DFT results

With r2SCAN + SOC, we obtain for FrRhF6 in R-3 a magnetocrystalline anisotropy constant of -12.2 MJ/m³ and a magnetocrystalline anisotropy (MCA) of -11 meV per magnetic atom. With r2SCAN with HSE06 band edges, we obtain for an Al atom occupying a Hf lattice site (AlHf) in SrHfSi3O9 in #188 (growth conditions giving the lowest defect formation energy) (remark: further charges may be stable) a formation energy (EF = Eg/2) of 0.43 eV. With r2SCAN+rVV10, we obtain for RbBiHgTe3 in Cmcm a zz component of the Hg electric-field-gradient tensor in its principal axis system of -12.2 ×10²¹ V/m², an electric field gradient asymmetry η at the mercury nucleus of 0.80, a magnitude of the Hg quadrupole coupling constant of 114 MHz and a highest nuclear quadrupole resonance frequency of mercury of 62.7 MHz. With r2SCAN+rVV10, we obtain for elpasolite Cs2NaPuCl6 a theoretical direct gap Eg^dir of 1.15 eV. With DFT (r2SCAN), we obtain for Ca2AgRuO6 in R3 a one-dimensional r.m.s. amplitude of vibration of silver atoms at 0 K of 0.036 angstrom, a one-dimensional r.m.s. amplitude of vibration of calcium atoms at 0 K of 0.050 angstrom, a one-dimensional r.m.s. amplitude of vibration of ruthenium atoms at 0 K of 0.033 angstrom and a one-dimensional r.m.s. amplitude of vibration of oxygen atoms at 0 K of 0.059 angstrom. Calculations on Ag2HgGeTe4 in #82 with r2SCAN+rVV10 yield a zz component of the Hg electric-field-gradient tensor in its principal axis system of -2.11 ×10²¹ V/m², an electric field gradient asymmetry η at the mercury nucleus of 0.00, a magnitude of the Hg quadrupole coupling constant of 19.7 MHz and a highest nuclear quadrupole resonance frequency of mercury of 9.87 MHz. With r2SCAN+rVV10, we obtain for the interface between Ru (0001) and LiTaO3 (11−20) (lithium niobate type) (remark: this method failed a lab check: a work of adhesion's change between two substrates) an interfacial work of separation of 1.54 J m⁻², an effective work of adhesion min(W_sep, 2γ_metal) of 1.54 J m⁻² and a contact angle (CA) of 121 degrees. With DFT (r2SCAN), we obtain for Zr2Ir3Al in P63/mmc a magnitude of the Ir quadrupole coupling constant of 467 MHz and a highest nuclear quadrupole resonance frequency of iridium of 245 MHz.